{"formula": "AsS₂", "sg": "P2₁", "xc": "HSE06 + spin-orbit coupling", "intrinsic electrical conductivity divided by the relaxation time at 900 K [×10¹⁸ per Ω m s]": 1.9e-05}
{"formula": "InPdTm", "sg": "P6̄2m", "xc": "r²SCAN", "energy width ΔE of the hyperbolic window [eV]": 0.00}
{"formula": "Ba₂UO₁₀P₂", "sg": "P1̄", "case": "hole transport", "xc": "HSE06 + spin-orbit coupling", "remark": "The holes are so heavy that they may hop rather than move in bands, which the calculation assumes", "highest power factor normalised by the relaxation time at 600 K [×10¹⁰ W/(m K² s)]": 2.1, "highest power factor normalised by the relaxation time at 900 K [×10¹⁰ W/(m K² s)]": 2.7}
{"formula": "α-GeTe", "xc": "MS2", "elastic stiffness c33 [GPa]": 56.9, "elastic stiffness c44 [GPa]": 47.4, "elastic stiffness c66 [GPa]": 46.6}